Computed values

* rutile TiO2 in P4_2/mnm, Ti-site Au (Au_Ti), magnetic moment 1 μB in charge state 0 and 0 μB in charge state -1, metastable configuration in charge states 0 and -1: DD-r2SCAN (remark: one charge is never the lowest (negative U); depends on the cell's size; a lower state was found; such values missed their lab check) relaxation energy (charge 0, from the geometry of charge -1) 1.04 eV, Huang Rhys factor (charge 0, from the geometry of charge -1) 24, effective phonon energy (charge 0, along the 0/-1 configuration coordinate) 36 meV, relaxation energy (charge -1, from the geometry of charge 0) 1.05 eV, Huang Rhys factor (charge -1, from the geometry of charge 0) 25, effective phonon energy (charge -1, along the 0/-1 configuration coordinate) 35 meV
* alpha-Al2O3, Al-site Sc (Sc_Al), spin magnetic moments of 1 and 0 μB in charge states +1 and 0, respectively: DD-r2SCAN (remark: from an extrapolated curve; such values missed their lab check) relaxation energy (charge +1, from the geometry of charge 0) 1.58 eV, Huang Rhys factor (charge +1, from the geometry of charge 0) 26